Calculated properties

| Compound | Symmetry | Case | Theory | Remark | Result |
|---|---|---|---|---|---|
| Ni4Pt5 | - | (001)-oriented film, ~8 Å thick ({210} of the parent cubic lattice), outermost Ni replaced by Ir | MVS | - | net magnetic moment μ 0.13 μ_B/atom |
| Al5InSb6 | No. 6 | Se_Sb center (site 6 of 6), substitution level 1/12 | DFT (LDA) | - | ΔE_sub 0.05 eV |
| RuZr4 (100) | No. 87 | 11.7 Å thick | optB88-vdW | - | work function Φ 3.85 eV |
| In4CuNi (101) | No. 123 | 7.1 Å thick | DFT-r2SCAN | - | specific surface energy 0.90 J m-2 |
| PdPt9Mn2 | No. 123 | - | DFT-PBEsol | - | mean density of states in a window of roughly ±0.4 eV centred on EF 1.070 states/eV per atom; spin polarization P close to the Fermi level 22.63 %; largest local spin magnetic moment μ_spin 3.730 Bohr magnetons |
| TaNb2CrN2 | P4/nmm | (100) surface, 9.2 Å film | DFT-PBEsol | - | specific surface energy 2.89 J m-2 |
| Ti3Zr2Si4 (010) | No. 14 | 10.2 Å thick | DFT-HSE06 | doubtful: it includes the strain energy of another functional's geometry | specific surface energy 2.55 J m-2 |
| GaIn4PSb4 (010) | No. 8 | 6.7 Å thick | DFT-HSE06 | - | ionisation energy 5.06 eV |